Simulation summary

[HSE06] GaZnMg (#12) (remark: doubtful: it includes the strain energy of another functional's geometry): formation energy from the elements = -0.10 eV atom⁻¹
[PBEsol+DMFT] L12 FeNi3: largest local d moment surviving at long times in the paramagnet = 2.562 Bohr magnetons, maximum short-time (τ = 0) d-shell moment = 2.773 Bohr magnetons
[WC] SnAg6Sb (#123), neutral Sb vacancy (V_Sb), supercell of 32 atoms: average DOS within approximately ±0.4 eV of the Fermi level = 0.297 states/eV per atom
[LDA] In2Ti5 (#12), Cd substituting for In (Cd_In), on 1 of 8 sublattice sites: average DOS within approximately ±0.4 eV of the Fermi level = 1.204 states/eV per atom
[optB88-vdW] (10-10) AgW6 surface (#148), 6.9 Å thick film: average DOS within approximately ±0.2 eV of the Fermi level = 0.838 states/eV per atom
[HSE06] GaCu3CdMg (#186) (remark: doubtful: it includes the strain energy of another functional's geometry): excess enthalpy over a mechanical mixture of P63/mmc Mg2Cu3Ga and P63/mmc Cd2Cu3Ga = -19.31 meV/atom
[PET-OMAD-S (machine-learned potential)] HgGaSbTe (R3m): B_0 = 43 GPa
[r2SCAN] tetragonal copper(II) chromite (#141), Ag substituting for Cu (Ag_Cu), on 1 of 4 sublattice sites: unit-cell edge length a = 5.929 angstrom, length of lattice vector c = 8.335 angstrom, average distance from the dopant site to its 4 nearest neighbors = 2.147 angstrom, change in average atomic volume = 2.608 %
[SevenNet-l3i5+D3(BJ) (machine-learned potential)] (010) Al3GaP2Sb2 surface (#8), 6.2 Å thick film: γ_surf = 0.85 J/m^2
[r²SCAN+rVV10] (10-10) CoWGe surface (#189), 15.6 Å thick film: net magnetization = 0.53 μ_B/atom
[HSE06] (100) CaNaClBr2 surface (#63), 6.2 Å thick film: electron affinity χ = 1.66 eV
[r2SCAN] YMn3Ga4O12 (Im-3) (remark: not the ground state): volume per atom = 9.9 Å³/atom
[HSE06] actinium oxybromide (#129), neutral O vacancy (V_O), supercell of 24 atoms: computed largest gap near E_F = 3.818 eV, computed HOMO-LUMO energy gap ΔE_HL = 1.548 eV
[r2SCAN] SrBaGe2N4 (#82): B_0 = 118 GPa
[r2SCAN] Ni4La2SbAs3 (#115), Pb substituting for Sb (Pb_Sb), on 1 of 4 sublattice sites: ΔE_sub = 1.01 eV
[r2SCAN] (11-20) SnYCsCl6 surface (#149), 3.6 Å thick film: electron affinity χ = 3.24 eV